Calculated properties

PdSb2 (palladium diantimonide) (No. 205), crystal structure from r2SCAN; LAK + Boltzmann transport with a constant mean free path (remark: not checked against measurements); transverse orbital magnetoresistance Δρ/ρ at Bλ = 100 T nm (averaged over three axes) 3.7 %; transverse orbital magnetoresistance Δρ/ρ at Bλ = 1000 T nm (averaged over three axes) 120 %; orbital Δρ/ρ (B ∥ I, three-axis average, Bℓ = 100 T nm) 0.93 %; orbital Δρ/ρ (B ∥ I, three-axis average, Bℓ = 1000 T nm) 10 %
NbSn2 (Fddd), r2SCAN structure, axes a < b < c; LAK + Boltzmann transport with a constant mean free path (remark: not checked against measurements); transverse orbital magnetoresistance Δρ/ρ at Bλ = 100 T nm (averaged over three axes) 4.5 %; transverse orbital magnetoresistance Δρ/ρ at Bλ = 1000 T nm (averaged over three axes) 97 %; orbital Δρ/ρ (B ∥ I, three-axis average, Bℓ = 100 T nm) 1.7 %; orbital Δρ/ρ (B ∥ I, three-axis average, Bℓ = 1000 T nm) 25 %